DFT results

an adatom of Ta on free-standing monolayer 2H-MoS2 by r²SCAN+rVV10 (remark: the same atoms are lower as another defect; not checked against measurements) → binding energy of the free neutral atom to the sheet (positive if bound) 3.40 eV
free-standing TiS3 monolayer with an Au adatom by r²SCAN+rVV10 (remark: depends on the cell's size; a carrier spreads over the cell; not checked against measurements) → binding energy of the free neutral atom to the sheet (positive if bound) 1.78 eV
an adatom of Pd on free-standing monolayer 1T-HfSe2 by rev-vdW-DF2 (remark: not checked against measurements) → binding energy of the free neutral atom to the sheet (positive if bound) 3.36 eV
single I atom adsorbed on a suspended 2H-MoTe2 monolayer by DFT-HSE06 (remark: not checked against measurements) → binding energy of the free neutral atom to the sheet (positive if bound) 0.59 eV